Computed values

LaScNi2Ge2 (P-3m1) by r2SCAN -> La 5d orbital occupancy per atom 2.1, mean energy of the filled lanthanum 5d states measured from the Fermi level -2.21 eV, La 4f orbital occupancy per atom 0.2, mean energy of the filled lanthanum 4f states measured from the Fermi level -1.47 eV, Sc 3d orbital occupancy per atom 1.9, mean energy of the filled scandium 3d states measured from the Fermi level -2.35 eV
Sr2SnSe4 (P21/c) by r2SCAN+rVV10 -> Sn 5s orbital occupancy per atom 1.2, centroid of the occupied Sn 5s PDOS (E_VBM = 0) -8.15 eV, Sn 5p orbital occupancy per atom 2.2, Se 4p orbital occupancy per atom 4.9, centroid of the occupied Se 4p PDOS (E_VBM = 0) -2.03 eV
Sn4Bi (No. 14) by r2SCAN+rVV10 -> Bi 6p orbital occupancy per atom 3.1, mean energy of the filled bismuth 6p states measured from the Fermi level -2.85 eV
Pd6CuSe2 (No. 69) by r2SCAN -> Pd 4d orbital occupancy per atom 9.3, mean energy of the filled palladium 4d states measured from the Fermi level -2.58 eV, Cu 3d orbital occupancy per atom 9.8, mean energy of the filled copper 3d states measured from the Fermi level -2.10 eV, Se 4p orbital occupancy per atom 4.2, mean energy of the filled selenium 4p states measured from the Fermi level -5.26 eV